1. Mg3Y3PtSi2 [P-62m, #189], (10-10) slab, 12.4 Å slab: SCAN+rVV10 density of states within about 0.2 eV of the Fermi level 0.414 states/eV per atom